Q: What does ωB97M-V/SMD//B3LYP-D4 give for the first transition state in the aqueous cleavage of the Si-H bond of Si(GeH3)3-H (a cluster model of SiGe) by OH⁻ with N(CH3)4⁺ (3 further explicit waters, etchant at 1 mol/L, its parts already together, associative path; at this point: Si-O forms)?
A: The WBI of the Si–H bond to the leaving group is 0.94, the IAO partial charge of the central Si is 0.26 e, the q$_{IAO}$(leaving H) is -0.12 e and the Wiberg index of the developing Si···O bond is 0.13.

Task: estimate the HSE06 on r²SCAN geometries result for bulk AlAs (F-43m) in which Te substitutes for 6.25% of the As (N_Te = 1.4×10²¹ cm⁻³) (periodic charge-neutral doping, pristine r2SCAN lattice constants, SOC not included) (remark: not checked against measurements).
Answer: E$_V$(doped) − E$_V$(undoped) with the host cores aligned -0.093 eV, unfolded weight at the valence band edge E$_v$ 100 %, proportion of the VBM wavefunction residing on Te 6.1 %, ΔE$_{CBM}$ (doped minus undoped, host cores aligned) -0.131 eV, unfolded spectral weight of the conduction band minimum 99 % and proportion of the CBM wavefunction residing on Te 4.2 %

Q: What does HISS give for an O vacancy near an interface of the Hf$_{0.5}$Zr$_{0.5}$O$_2$/SiO$_2$/Si(001) stack (0.1 Å into a-Hf$_{0.5}$Zr$_{0.5}$O$_2$ from interface 2 (first SiO$_2$-Hf$_{0.5}$Zr$_{0.5}$O$_2$ interface)) (remark: one site in one model; the defect moves or rebonds away from this site; includes a wider rearrangement of the stack; a lower structure may be missing; the same calculation in HSE06 missed its lab check)?
A: The E$_t$ − E$_v$ (+2/0), Si is 1.39 eV.

Task: estimate the transition-state theory on rev-vdW-DF2//r²SCAN+rVV10 result for the reaction SiCl4(g) → SiCl3* + Cl* (dissociative adsorption) at two top atoms that face each other across a trough (bare Si and bare Si) on otherwise H-covered Si(110) (1.25 nm² cell) (remark: r2SCAN+rVV10 missed its lab check on barriers).
Answer: base-10 logarithm of the per-site rate (s⁻¹, per free site) of barrier crossing from the gas at 1 Torr and 400 °C 0.9, base-10 logarithm of the per-site rate (s⁻¹, per free site) of barrier crossing from the gas at 1 Torr and 600 °C 1.2, base-10 logarithm of the per-site rate (s⁻¹, per free site) of barrier crossing from the gas at 1 Torr and 800 °C 1.5, base-10 logarithm of the per-site rate (s⁻¹, per free site) of barrier crossing from the gas at 1 Torr and 1000 °C 1.7, log10 of the rate coefficient in s⁻¹ for crossing the barrier out of the adsorbed state at 400 °C 9.6 and log10 of the rate coefficient in s⁻¹ for crossing the barrier out of the adsorbed state at 600 °C 10.3